Calculated properties

Formula & Case & Method & Remark & Result \\
\hline
the aqueous cleavage of the Si-Si bond of Si(SiH3)2F-SiH3 (a cluster model of silicon) by water (helped by H3PO4) & 3 further explicit waters, etchant at 1 mol/L, associative path & PBE0-D3(BJ)/SMD//B3LYP-D4 & this method missed its lab check; the change with temperature is unreliable & log10 of the Eyring rate constant per bond (s⁻¹) at 80 °C and 1 M etchant -5.3; log10 of the Eyring rate constant per bond (s⁻¹) at 160 °C and 1 M etchant -3.8 \\
Ta-O bond-breaking step in wet etching of Ta2O5 (modeled by the TaO(OH)2-OTaO(OH)2 cluster) by liquid water & hydrolytic cleavage in neat water with 6 additional explicit waters & LC-ωPBE-D3(BJ)/SMD//B3LYP-D4 & this method missed its lab check; the change with temperature is unreliable; the metal has fewer neighbors than in many solids, so may react far more easily than its film; the metal may hold too few waters; ωB97M-V's barriers on metals are below measured ones; forms with a further bridge, which can be much lower, were left out & log10 of the reaction rate per bond in 1/s from the Eyring equation for pure water at 80 °C 3.0; log10 of the reaction rate per bond in 1/s from the Eyring equation for pure water at 160 °C 4.7 \\
the aqueous cleavage of the Si-N bond of Si(NHSiH3)2(NH2)-NHSiH3 (a cluster model of silicon nitride) by HF & 3 further explicit waters, etchant at 1 mol/L, associative path & ωB97M-V/SMD//B3LYP-D4 & this method missed its lab check; probably overstates the barrier, as another protonated group would leave first; ωB97M-V's Si-N barriers are far below those from measured etch rates & log10 of the Eyring rate constant per bond (s⁻¹) at 25 °C and 1 M etchant -0.5; log10 k_Eyring (second order, per bond, k in L mol⁻¹ s⁻¹, dilute limit, 25 °C) 7.2 \\
aqueous reaction of the H2PO4⁻ anion with Zn(OH)(H2O)2-OZn(OH)(H2O)2 (a model cluster for oxides of In, Ga, Zn or Sn, including IGZO and ITO) that breaks the Zn-O bond & 3 additional explicit water molecules, 1 M etchant, pathway in which the metal first binds the incoming group & LC-ωPBE-D3(BJ)/SMD//B3LYP-D4 & this method missed its lab check; the change with temperature is unreliable; the metal has fewer neighbors than in many solids, so may react far more easily than its film; the metal may hold too few waters; ωB97M-V's barriers on metals are below measured ones; forms with a further bridge, which can be much lower, were left out & log10 of the Eyring rate constant per bond (s⁻¹) at 80 °C and 1 M etchant 10.0; log10 of the Eyring rate constant per bond (s⁻¹) at 160 °C and 1 M etchant 10.5 \\
oxidation by aqueous H2O2 plus HCl of the Si-Si back bond of Si(OH)F-Si on an edge of an H-capped Si10 cluster ((100) model) & +3 explicit H2O, [preassociated etchant] = 1 M, stepwise oxidation & ωB97M-V/C-PCM//B3LYP-D4 & this method missed its lab check; the change with temperature is unreliable & log₁₀(k_TST/s⁻¹) per bond (80 °C, [preassociated etchant] = 1 M) 1.3 \\
Zr–O bond cleavage in Zr(OH)3-OZr(OH)3 (a cluster model of ZrO2) by OH⁻ in aqueous solution & 1 additional explicit water molecule(s), etchant 1 mol/L, hydrolysis pathway & ωB97M-V/C-PCM//B3LYP-D4 & this method missed its lab check; the change with temperature is unreliable; the metal has fewer neighbors than in many solids, so may react far more easily than its film; the metal may hold too few waters; with so few waters the barrier may be far off; ωB97M-V's barriers on metals are below measured ones; forms with a further bridge, which can be much lower, were left out & log10 of the Eyring rate constant per bond (s⁻¹) at 80 °C and 1 M etchant 1.9 \\
aqueous-phase oxidation of SiH(OH)2-H at the Si-H bond by the HO2⁻ anion & stepwise oxidation mechanism, 3 additional explicit waters, etchant concentration 1 mol/L & DLPNO-CCSD(T)/CBS//B3LYP-D4 plus ωB97M-V/SMD solvation & this method missed its lab check; the change with temperature is unreliable & log10 of the Eyring rate constant per bond (s⁻¹) at 80 °C and 1 M etchant 5.1 \\
acid hydrolysis of the Si-C bond of Si(OH)3-CH2F by H3O⁺ in water (cluster model of an as-deposited or plasma-treated low-k film) & 3 additional explicit water molecules, 1 M etchant, associative mechanism & LC-ωPBE-D3(BJ)/SMD//B3LYP-D4 & this method missed its lab check; the change with temperature is unreliable; probably too high, as the hydronium must stay beside the bond & log10 of the Eyring rate constant per bond (s⁻¹) at 80 °C and 1 M etchant -17.4; log10 of the Eyring rate constant per bond (s⁻¹) at 160 °C and 1 M etchant -13.5 \\
the aqueous cleavage of the Si-H bond of Si(SiH3)3-H (a cluster model of silicon) by OH⁻ & 6 further explicit waters, etchant at 1 mol/L, associative path & r2SCAN-D4/SMD//B3LYP-D4 & this method missed its lab check; the change with temperature is unreliable & log10 of the Eyring rate constant per bond (s⁻¹) at 80 °C and 1 M etchant 0.7 \\
the aqueous cleavage of the Sn-O bond of Sn(OH)3-OGa(OH)2(H2O) (a cluster model of an oxide of In, Ga, Zn or Sn, such as IGZO or ITO) by water & 3 further explicit waters, in pure water, hydrolysis & ωB97M-V/C-PCM//B3LYP-D4 & this method missed its lab check; the change with temperature is unreliable; the metal has fewer neighbors than in many solids, so may react far more easily than its film; the metal may hold too few waters; ωB97M-V's barriers on metals are below measured ones; forms with a further bridge, which can be much lower, were left out & log10 of the reaction rate per bond in 1/s from the Eyring equation for pure water at 80 °C 5.1; log10 of the reaction rate per bond in 1/s from the Eyring equation for pure water at 160 °C 6.5 \\
wet-etch step in which aqueous F⁻ breaks the Ge-O bond of the GeO2 cluster model Ge(OH)3-OGe(OH)3 & 1 M etchant, no further explicit water, associative path & r2SCAN-D4/SMD//B3LYP-D4 & this method missed its lab check; the change with temperature is unreliable; the vibrations don't confirm a saddle; with so few waters the barrier may be far off & log10 of the Eyring rate constant per bond (s⁻¹) at 80 °C and 1 M etchant 4.2 \\
the aqueous oxidation of the Ge-Si bond of GeH2(OH)-SiH3 (a cluster model of SiGe) by H2O2 with NH3 & 3 further explicit waters, etchant at 1 mol/L, its parts already together, multistep oxidation & r2SCAN-D4/SMD//B3LYP-D4 & this method missed its lab check; the change with temperature is unreliable; ωB97M-V's barriers for Ge and SiGe are far above those from measured etch rates & log₁₀(k_TST/s⁻¹) per bond (80 °C, [preassociated etchant] = 1 M) 4.6 \\
aqueous-phase oxidation of SiF3-Ge(GeH3)3 (a cluster representing SiGe) at the Si-Ge bond by the HO2⁻ ion & stepwise oxidation mechanism, 3 additional explicit waters, etchant concentration 1 mol/L & LC-ωPBE-D3(BJ)/SMD//B3LYP-D4 & this method missed its lab check; the change with temperature is unreliable; another path, with a much lower barrier, may be taken instead; ωB97M-V's barriers for Ge and SiGe are far above those from measured etch rates & log10 of the Eyring rate constant per bond (s⁻¹) at 80 °C and 1 M etchant 4.7 \\
the aqueous cleavage of the Si-Si bond of SiH2-Si on an edge of a ten-atom cage cut from silicon and capped with H, as on a (100) face (a cluster model of silicon) by HF2⁻ with NH4⁺ & 3 further explicit waters, etchant at 1 mol/L, its parts already together, associative path & r2SCAN-D4/SMD//B3LYP-D4 & this method missed its lab check; the change with temperature is unreliable; rough, as its top isn't a saddle; B3LYP-D4 and ωB97M-V disagree, so the saddle may be misplaced & log₁₀(k_TST/s⁻¹) per bond (80 °C, [preassociated etchant] = 1 M) -4.5 \\
Al-N hydrolysis step in acidic wet etching of AlN (modeled by the AlCl2(H2O)-NHAl(OH)2(H2O) cluster) with aqueous H3O⁺ & with 3 extra water molecules treated explicitly, 1 mol L⁻¹ etchant, via hydrolysis & ωB97M-V/C-PCM//B3LYP-D4 & this method missed its lab check; the change with temperature is unreliable; the metal has fewer neighbors than in many solids, so may react far more easily than its film; the metal may hold too few waters; ωB97M-V's barriers on metals are below measured ones; forms with a further bridge, which can be much lower, were left out & log10 of the Eyring rate constant per bond (s⁻¹) at 80 °C and 1 M etchant 9.7; log10 of the Eyring rate constant per bond (s⁻¹) at 160 °C and 1 M etchant 9.1 \\
aqueous cleavage of the Si-H bond of SiH2(CH3)-H (a cluster model of hydrogen-rich SiC or SiCO) by water & adduct-free direct route in pure H₂O, 3 explicit waters in addition to the reactants & r2SCAN-D4/SMD//B3LYP-D4 & this method missed its lab check; the change with temperature is unreliable & log10 of the reaction rate per bond in 1/s from the Eyring equation for pure water at 80 °C -5.9; log10 of the reaction rate per bond in 1/s from the Eyring equation for pure water at 160 °C -3.9 \\